DFT results

[PET-OMat-S (machine-learned potential)] Co3Zn(11-20) surface in P-6m2, no. 187, 5.0 Å thick film: surface formation energy = 1.98 J/m^2
[PBEsol] YCuSb2(1 0 0) surface in P4/nmm, no. 129, 6.4 Å thick film: surface formation energy = 1.02 J/m^2
[PBEsol] ZnGeAs2 in P-4m2, no. 115, Sn dopant on a Ge site (Sn_Ge), 1 of 8 replaced: substitution energy E_sub = -0.15 eV
[r²SCAN+SOC] TaNb2Si4Ge2 in P1, no. 1: average volume per atom = 15.0 Å^3/atom